Computed values

r²SCAN run on tetragonal W7Hf(113) surface (space group P4/mmm) finished: work function = 4.37 eV
r²SCAN run on orthorhombic GaSrP(210) surface (space group Pnma) finished: work function = 3.29 eV
r²SCAN+rVV10 run on monoclinic Pt3RhSb8(10-2) surface (space group P2/m) finished: work function = 4.57 eV
r²SCAN run on monoclinic Ho5SiSe5(001) surface (space group C2/m) finished: work function = 4.06 eV
r²SCAN run on orthorhombic NiW2B2(121) surface (space group Immm), non-spin-polarized finished: work function = 4.63 eV
r²SCAN run on orthorhombic CuZr2Si4(041) surface (space group Cmcm) finished: work function = 4.83 eV
GGA-PBEsol run on tetragonal Os2CeSi2(105) surface (space group I4/mmm) finished: work function = 3.81 eV
r²SCAN run on rhombohedral Ta2Hf2C3(10-17) surface (space group R-3m) finished: work function = 4.04 eV
r²SCAN run on monoclinic SnGa2Fe8(112) surface (space group C2/m) finished: work function = 4.59 eV
r²SCAN run on B2 ZnAg(211) surface finished: work function = 4.25 eV
r²SCAN+rVV10 run on tetragonal BiHgLi2(101) surface (space group I4/mmm) finished: work function = 3.89 eV
r²SCAN+rVV10 run on orthorhombic In2MgSr(010) surface (space group Pnma) finished: work function = 3.67 eV
r²SCAN run on tetragonal W2Ta5(107) surface (space group I4/mmm) finished: work function = 4.87 eV
r²SCAN run on monoclinic ScCuAs2O7(001) surface (space group C2) finished: work function = 6.95 eV
r²SCAN run on trigonal Zr2ScN3(10-12) surface (space group P-3m1) finished: work function = 2.02 eV
r²SCAN run on orthorhombic Ni2SrP4(111) surface (space group Fddd), non-spin-polarized finished: work function = 3.28 eV
r²SCAN run on orthorhombic CuPt2Sr2(001) surface (space group Immm) finished: work function = 2.14 eV
r²SCAN run on Cu2InS3 (space group Fdd2), (100) surface finished: work function = 5.58 eV
r²SCAN run on tetragonal Zr2N(111) surface (space group P42/mnm) finished: work function = 3.87 eV
r²SCAN run on tetragonal Pt8Pd(211) surface (space group I4/mmm) finished: work function = 5.27 eV
r²SCAN run on Ti2Cu (space group I4/mmm), (105) surface finished: work function = 3.95 eV
r²SCAN run on cubic SnRu(201) surface (space group P213) finished: work function = 4.62 eV
r²SCAN run on KAu3Cd2 (space group Cmcm), (100) surface finished: work function = 3.20 eV
r²SCAN+rVV10 run on hexagonal W5N6(11-22) surface (space group P63/mcm) finished: work function = 4.54 eV
r²SCAN run on Ca2La2In2N (space group I41/amd), (100) surface finished: work function = 2.98 eV
r²SCAN run on ThRhCd2 (space group Cmcm), (023) surface finished: work function = 3.57 eV
r²SCAN run on orthorhombic Al4Au3Th2Si2(150) surface (space group Cmmm) finished: work function = 4.14 eV
r²SCAN run on C49 TiSi2(101) surface finished: work function = 4.24 eV; vs measured: TiSi2 (Fddd): work function 3.95 eV
r²SCAN run on orthorhombic CoZrP(210) surface (space group Pnma), non-spin-polarized finished: work function = 3.93 eV
r²SCAN run on PaSc2Fe (space group Pnma), (011) surface finished: work function = 3.38 eV
r²SCAN run on rhombohedral HgRh4Sc3(0001) surface (space group R-3m) finished: work function = 4.23 eV
r²SCAN run on tetragonal Pt2CsP2(105) surface (space group I4/mmm) finished: work function = 3.06 eV